Task: estimate the r²SCAN result for the metal with the most spin at an O vacancy (charge +1) in low-density non-crystalline InGaZnO4 (mass density 5.24 g/cm³) (remark: not checked against measurements; a learned potential made the glass; this method's Ga and In couplings were 30 to 70% too small in two measured radicals; the isotropic part lacks core polarization; such forms are almost never the stable ones; some sites may ionize in a larger cell).
Answer: isotropic ¹¹⁵In hyperfine coupling (mean over 12 sites where that is In) 3517 MHz, isotropic ¹¹⁵In hyperfine coupling (lowest of 12 sites where that is In) 1830 MHz, isotropic ¹¹⁵In hyperfine coupling (highest of 12 sites where that is In) 5544 MHz and scatter (1σ) of the isotropic ¹¹⁵In hyperfine coupling (over 12 sites where that is In) 1174 MHz

Q: What does r²SCAN give for an In atom (neighbours O at 2.09, 2.12, 2.19, 2.19, 2.25 and 2.29 Å; nearest metal Ga at 2.77 Å; 2.64 Å from the defect) at interstitial H (charge 0; as H on metal; nearest metals Zn at 1.7 Å, In at 2.6 Å, In at 2.7 Å, Zn at 3.0 Å and Ga at 3.0 Å) in amorphous InGaZnO_x (In/Ga/Zn molar ratio 3/1/2) (remark: a learned potential made the glass; the structure isn't a minimum in HSE06; this method's Ga and In couplings were 30 to 70% too small in two measured radicals; the isotropic part lacks core polarization; this form is never the stable one in HSE06)?
A: The isotropic ¹¹⁵In hyperfine coupling is -76.7 MHz, the principal ¹¹⁵In hyperfine value (smallest in size) is -74.8 MHz, the principal ¹¹⁵In hyperfine value (middle in size) is -75.7 MHz and the principal ¹¹⁵In hyperfine value (largest in size) is -79.5 MHz.

Q: What does LAK on r2SCAN geometries give for an In atom (neighbours O at 2.08, 2.12, 2.14 and 2.29 Å; nearest metal Ga at 2.99 Å; 1.94 Å from the defect) with the most spin in its sphere at an O vacancy (charge +1; the missing O was bonded to 3 In and 1 Zn; nearest metals In at 1.9 Å, In at 2.1 Å, In at 2.7 Å, Zn at 2.7 Å and In at 3.6 Å) in amorphous InGaZnO_x (In/Ga/Zn molar ratio 5/1/3) (remark: not checked against measurements; a learned potential made the glass; it may ionize in a larger cell; the isotropic part lacks core polarization; this form is never the stable one in HSE06)?
A: The isotropic ¹¹⁵In hyperfine coupling is 2412 MHz, the principal ¹¹⁵In hyperfine value (smallest in size) is 2330 MHz, the principal ¹¹⁵In hyperfine value (middle in size) is 2333 MHz and the principal ¹¹⁵In hyperfine value (largest in size) is 2572 MHz.

Q: What does HSE06 on r2SCAN geometries give for an In atom (neighbours O at 2.13, 2.16, 2.16, 2.19, 2.22 and 2.27 Å; nearest metal In at 3.08 Å; 3.82 Å from the defect) at an O vacancy (charge +1; the missing O was bonded to 2 In and 2 Zn; nearest metals Zn at 2.2 Å, In at 2.2 Å, In at 2.3 Å, Zn at 2.5 Å and Zn at 3.5 Å) in amorphous InGaZnO_x (In/Ga/Zn molar ratio 2/1/1) (remark: not checked against measurements; a learned potential made the glass; it may ionize in a larger cell; this method's Ga and In couplings were 30 to 70% too small in two measured radicals; the isotropic part lacks core polarization; this form is never the stable one in HSE06)?
A: The isotropic ¹¹⁵In hyperfine coupling is 101 MHz, the principal ¹¹⁵In hyperfine value (smallest in size) is 101 MHz, the principal ¹¹⁵In hyperfine value (middle in size) is 101 MHz and the principal ¹¹⁵In hyperfine value (largest in size) is 102 MHz.

Task: estimate the HSE06 on r2SCAN geometries result for an In atom (neighbours O at 2.06, 2.10, 2.16, 2.24, 2.27 and 2.36 Å; nearest metal Ga at 3.15 Å; 5.46 Å from the defect) at an O vacancy (charge +1; the missing O was bonded to 1 In and 2 Ga; nearest metals Ga at 1.7 Å, In at 2.1 Å, Ga at 2.3 Å, Ga at 3.2 Å and Ga at 3.7 Å) in amorphous InGaZnO_x (In/Ga/Zn molar ratio 2/3/1) (remark: not checked against measurements; a learned potential made the glass; this method's Ga and In couplings were 30 to 70% too small in two measured radicals; the isotropic part lacks core polarization; this form is never the stable one in HSE06).
Answer: isotropic ¹¹⁵In hyperfine coupling 48.6 MHz, principal ¹¹⁵In hyperfine value (smallest in size) 46.3 MHz, principal ¹¹⁵In hyperfine value (middle in size) 46.5 MHz and principal ¹¹⁵In hyperfine value (largest in size) 52.9 MHz

Task: estimate the r²SCAN result for an In atom (neighbours O at 2.09, 2.13, 2.19, 2.29, 2.45 and 2.54 Å; nearest metal Zn at 2.98 Å; 5.24 Å from the defect) at an O vacancy (charge +1; the missing O was bonded to 1 In and 3 Zn; nearest metals In at 2.0 Å, Zn at 2.4 Å, Zn at 2.5 Å, Zn at 2.7 Å and Zn at 3.7 Å) in amorphous InGaZnO_x (In/Ga/Zn molar ratio 5/1/6) (remark: not checked against measurements; a learned potential made the glass; this method's Ga and In couplings were 30 to 70% too small in two measured radicals; the isotropic part lacks core polarization; this form is never the stable one in HSE06).
Answer: isotropic ¹¹⁵In hyperfine coupling 40.9 MHz, principal ¹¹⁵In hyperfine value (smallest in size) 39.1 MHz, principal ¹¹⁵In hyperfine value (middle in size) 39.3 MHz and principal ¹¹⁵In hyperfine value (largest in size) 44.3 MHz

Q: What does HSE06 on r2SCAN geometries give for an In atom (neighbours O at 2.16, 2.19, 2.21, 2.21, 2.25 and 2.31 Å; nearest metal Zn at 3.04 Å; 4.95 Å from the defect) at an O vacancy holding one H (charge 0; as H on metal; the missing O was bonded to 1 In and 3 Zn; nearest metals Zn at 1.7 Å, In at 1.9 Å, Zn at 2.1 Å, Zn at 2.6 Å and Zn at 3.5 Å) in amorphous In-Ga-Zn oxide (In:Ga:Zn = 1:1:2) (remark: not checked against measurements; a learned potential made the glass; it may ionize in a larger cell; this method's Ga and In couplings were 30 to 70% too small in two measured radicals; the isotropic part lacks core polarization; this form is never the stable one in HSE06)?
A: The isotropic ¹¹⁵In hyperfine coupling is 147 MHz, the principal ¹¹⁵In hyperfine value (smallest in size) is 144 MHz, the principal ¹¹⁵In hyperfine value (middle in size) is 144 MHz and the principal ¹¹⁵In hyperfine value (largest in size) is 154 MHz.

Q: What does HSE06 on r2SCAN geometries give for an In atom (neighbours O at 2.12, 2.13, 2.18, 2.24, 2.25 and 2.33 Å; nearest metal Zn at 2.94 Å; 4.27 Å from the defect) at an O vacancy (charge +1; the missing O was bonded to 1 Ga and 3 Zn; nearest metals Ga at 1.7 Å, Zn at 2.1 Å, Zn at 2.4 Å, Zn at 2.7 Å and Zn at 3.3 Å) in amorphous In-Ga-Zn oxide (In:Ga:Zn = 1:3:6) (remark: not checked against measurements; a learned potential made the glass; this method's Ga and In couplings were 30 to 70% too small in two measured radicals; the isotropic part lacks core polarization; this form is never the stable one in HSE06)?
A: The isotropic ¹¹⁵In hyperfine coupling is 115 MHz, the principal ¹¹⁵In hyperfine value (smallest in size) is 112 MHz, the principal ¹¹⁵In hyperfine value (middle in size) is 113 MHz and the principal ¹¹⁵In hyperfine value (largest in size) is 120 MHz.

Q: What does r²SCAN give for an In atom (neighbours O at 2.03, 2.07, 2.11 and 2.13 Å; nearest metal Ga at 3.25 Å; 2.49 Å from the defect) at an O vacancy (charge +1; the missing O was bonded to 4 In; nearest metals In at 2.2 Å, In at 2.3 Å, In at 2.5 Å, In at 2.7 Å and Ga at 3.3 Å) in amorphous InGaZnO_x (In/Ga/Zn molar ratio 4/1/1) (remark: not checked against measurements; a learned potential made the glass; it may ionize in a larger cell; this method's Ga and In couplings were 30 to 70% too small in two measured radicals; the isotropic part lacks core polarization; this form is never the stable one in HSE06)?
A: The isotropic ¹¹⁵In hyperfine coupling is 185 MHz, the principal ¹¹⁵In hyperfine value (smallest in size) is 183 MHz, the principal ¹¹⁵In hyperfine value (middle in size) is 183 MHz and the principal ¹¹⁵In hyperfine value (largest in size) is 189 MHz.

Q: What does LAK on r2SCAN geometries give for an In atom (neighbours O at 2.10, 2.14, 2.15, 2.18 and 2.19 Å; nearest metal Ga at 3.01 Å; 2.41 Å from the defect) at an O vacancy (charge +1; the missing O was bonded to 3 In and 1 Ga; nearest metals Ga at 1.8 Å, In at 2.4 Å, In at 2.5 Å, In at 2.6 Å and Zn at 3.0 Å) in amorphous InGaZnO_x (In/Ga/Zn molar ratio 1/3/2) (remark: not checked against measurements; a learned potential made the glass; the isotropic part lacks core polarization; this form is never the stable one in HSE06)?
A: The isotropic ¹¹⁵In hyperfine coupling is 192 MHz, the principal ¹¹⁵In hyperfine value (smallest in size) is 182 MHz, the principal ¹¹⁵In hyperfine value (middle in size) is 183 MHz and the principal ¹¹⁵In hyperfine value (largest in size) is 210 MHz.

Task: estimate the HSE06 on r2SCAN geometries result for an In atom (neighbours O at 2.04, 2.05, 2.11 and 2.14 Å; nearest metal Ga at 3.37 Å; 4.79 Å from the defect) at an O vacancy (charge +1; the missing O was bonded to 3 Ga; nearest metals Ga at 1.9 Å, Ga at 2.2 Å, Ga at 2.2 Å, Ga at 3.3 Å and In at 3.3 Å) in In-Ga-O in the amorphous phase (In:Ga at. ratio 1:1) (remark: not checked against measurements; a learned potential made the glass; it may ionize in a larger cell; this method's Ga and In couplings were 30 to 70% too small in two measured radicals; the isotropic part lacks core polarization; this form is never the stable one in HSE06).
Answer: isotropic ¹¹⁵In hyperfine coupling 164 MHz, principal ¹¹⁵In hyperfine value (smallest in size) 160 MHz, principal ¹¹⁵In hyperfine value (middle in size) 161 MHz and principal ¹¹⁵In hyperfine value (largest in size) 170 MHz

Task: estimate the r²SCAN result for an In atom (neighbours O at 2.07, 2.07, 2.16, 2.29 and 2.29 Å; nearest metal Ga at 3.01 Å; 2.13 Å from the defect) at an O vacancy (charge +1; the missing O was bonded to 2 In and 1 Ga; nearest metals Ga at 1.8 Å, In at 2.1 Å, In at 2.7 Å, In at 2.9 Å and In at 3.7 Å) in In-Ga-O in the amorphous phase (In:Ga at. ratio 3:1) (remark: not checked against measurements; a learned potential made the glass; this method's Ga and In couplings were 30 to 70% too small in two measured radicals; the isotropic part lacks core polarization; this form is never the stable one in HSE06).
Answer: isotropic ¹¹⁵In hyperfine coupling 308 MHz, principal ¹¹⁵In hyperfine value (smallest in size) 280 MHz, principal ¹¹⁵In hyperfine value (middle in size) 286 MHz and principal ¹¹⁵In hyperfine value (largest in size) 358 MHz

Q: What does HSE06 on r2SCAN geometries give for an In atom (neighbours O at 2.06, 2.12, 2.15, 2.20 and 2.23 Å; nearest metal Ga at 2.99 Å; 4.3 Å from the defect) at an O vacancy (charge +1; the missing O was bonded to 2 In, 1 Ga and 1 Zn; nearest metals Zn at 2.1 Å, In at 2.2 Å, In at 2.3 Å, Ga at 2.5 Å and In at 3.3 Å) in amorphous InGaZnO_x (In/Ga/Zn molar ratio 1/2/1) (remark: not checked against measurements; a learned potential made the glass; this method's Ga and In couplings were 30 to 70% too small in two measured radicals; the isotropic part lacks core polarization; this form is never the stable one in HSE06)?
A: The isotropic ¹¹⁵In hyperfine coupling is 153 MHz, the principal ¹¹⁵In hyperfine value (smallest in size) is 151 MHz, the principal ¹¹⁵In hyperfine value (middle in size) is 152 MHz and the principal ¹¹⁵In hyperfine value (largest in size) is 157 MHz.

Task: estimate the r²SCAN result for an In atom (neighbours O at 2.03, 2.05, 2.08 and 2.10 Å; nearest metal Zn at 3.00 Å; 5.07 Å from the defect) at an O vacancy (charge +1; the missing O was bonded to 3 Zn; nearest metals Zn at 1.9 Å, Zn at 1.9 Å, Zn at 2.5 Å, Zn at 3.0 Å and Zn at 3.0 Å) in amorphous InGaZnO_x (In/Ga/Zn molar ratio 1/1/4) (remark: not checked against measurements; a learned potential made the glass; it may ionize in a larger cell; this method's Ga and In couplings were 30 to 70% too small in two measured radicals; the isotropic part lacks core polarization; this form is never the stable one in HSE06).
Answer: isotropic ¹¹⁵In hyperfine coupling 240 MHz, principal ¹¹⁵In hyperfine value (smallest in size) 238 MHz, principal ¹¹⁵In hyperfine value (middle in size) 238 MHz and principal ¹¹⁵In hyperfine value (largest in size) 244 MHz

Q: What does LAK on r2SCAN geometries give for an In atom (neighbours O at 2.11, 2.15, 2.16, 2.16 and 2.26 Å; nearest metal Zn at 3.06 Å; 4.22 Å from the defect) at interstitial H (charge 0; as H on metal; nearest metals Zn at 1.8 Å, Zn at 1.8 Å, Zn at 2.4 Å, Zn at 3.0 Å and Zn at 3.1 Å) in In-Zn-O in the amorphous phase (In:Zn at. ratio 1:3) (remark: a learned potential made the glass; the structure isn't a minimum in HSE06; the isotropic part lacks core polarization; this form is never the stable one in HSE06)?
A: The isotropic ¹¹⁵In hyperfine coupling is -47.6 MHz, the principal ¹¹⁵In hyperfine value (smallest in size) is -44.7 MHz, the principal ¹¹⁵In hyperfine value (middle in size) is -48.8 MHz and the principal ¹¹⁵In hyperfine value (largest in size) is -49.3 MHz.

Q: What does LAK on r2SCAN geometries give for an In atom (neighbours O at 2.08, 2.12, 2.12, 2.13 and 2.25 Å; nearest metal In at 3.20 Å; 4.37 Å from the defect) at an O vacancy (charge +1; the missing O was bonded to 3 In; nearest metals In at 2.2 Å, In at 2.2 Å, In at 2.4 Å, Zn at 3.2 Å and Zn at 3.4 Å) in In-Zn-O in the amorphous phase (In:Zn at. ratio 1:1) (remark: not checked against measurements; a learned potential made the glass; it may ionize in a larger cell; the isotropic part lacks core polarization; this form is never the stable one in HSE06)?
A: The isotropic ¹¹⁵In hyperfine coupling is 80.0 MHz, the principal ¹¹⁵In hyperfine value (smallest in size) is 77.0 MHz, the principal ¹¹⁵In hyperfine value (middle in size) is 78.0 MHz and the principal ¹¹⁵In hyperfine value (largest in size) is 86.0 MHz.